unsupported 6-cation-layer Hf0.5Zr0.5O2 (111) slab cleaved from the monoclinic P21/c phase, Hf and Zr in alternate planes, bare, doped with 2 La for Hf and 1 O vacancy per 49 Å² cell, dopants in the second cation layer | r2SCAN on r2SCAN+rVV10 geometries (remark: not checked against measurements) | solution energy (hexagonal La2O3 consumed, monoclinic HfO2 formed) 0.085 eV per La | E_vac offset change vs. undoped film (dopant-side face − far face) -0.73 eV
a free-standing (010) film of 6 cation layers cut from polar orthorhombic (Pca21) ZrO2, polar axis c, 2×1 cell, bare, doped with 2 La for Zr and 1 O vacancy per 54 Å² cell, dopants in the outermost cation layer | PBEsol on r2SCAN+rVV10 geometries (remark: not checked against measurements; includes a lasting rearrangement of the host) | solution energy (hexagonal La2O3 consumed, monoclinic ZrO2 formed) -0.497 eV per La | E_vac offset change vs. undoped film (dopant-side face − far face) -1.92 eV